With HSE06 (partly with r2SCAN force constants) + T-matrix and Boltzmann transport, we obtain for B-site C in zinc-blende BP (q = +1, no scattering by free electrons or holes) (remark: the same calculation in r2SCAN missed its lab check on dopants that give free carriers) a n_defect for a 10% reduction in κL at room temperature of 1.7e+20 cm^-3. With HSE06 hybrid DFT, we obtain for P21/c monoclinic ZrO2 with 12.5% Gd and 6.25% Ce cation-site substitution and 3.12% compensating O-site vacancies (zero stress, one Zr26Gd4Ce2O62 special quasirandom structure (SQS)) a mean static k value at fixed strain of 20.2, a smallest eigenvalue of the static εr tensor at zero strain change of 18.0, a middle eigenvalue of the static dielectric tensor at fixed strain of 20.3 and a largest principal static dielectric constant at fixed strain of 22.2.